Computed values

monoclinic Ac₂CoNiO₆ (C2/m) / r²SCAN+U / magnetic polarization J 0.29 T / energetic preference for ferromagnetism over the lowest-lying alternative ordering 62 meV per magnetic atom